Calculated properties

formula	system	functional	remark	a_iso for ⁶⁹Ga [MHz]	⁶⁹Ga hyperfine tensor eigenvalue closest to zero [MHz]	intermediate-magnitude ⁶⁹Ga A-tensor principal component [MHz]	⁶⁹Ga hyperfine coupling Azz (largest-magnitude principal value) [MHz]
amorphous Ga2O3	Ga atom (neighbours O at 1.93, 1.97 and 1.98 Å; nearest metal Ga at 2.84 Å; 1.6 Å from the defect) with the most spin in its sphere at an O vacancy (charge +1; the missing O was bonded to 3 Ga; nearest metals Ga at 1.6 Å, Ga at 2.8 Å, Ga at 2.9 Å, Ga at 3.2 Å and Ga at 3.3 Å)	LAK on r2SCAN geometries	not checked against measurements; a learned potential made the glass; the isotropic part lacks core polarization; this form is never the stable one in HSE06	5475	5406	5410	5611
amorphous InGaZnO4 (a-InGaZnO4)	Ga atom (neighbours O at 1.83, 1.85, 1.86 and 1.92 Å; nearest metal Zn at 2.89 Å; 6.32 Å from the defect) at an O vacancy holding one H (charge 0; as H on metal; the missing O was bonded to 3 In and 1 Zn; nearest metals In at 2.1 Å, Zn at 2.3 Å, In at 2.5 Å, In at 2.8 Å and Ga at 3.0 Å)	LAK on r2SCAN geometries	not checked against measurements; a learned potential made the glass; the isotropic part lacks core polarization; this form is never the stable one in HSE06	-68.8	-58.1	-74.0	-74.1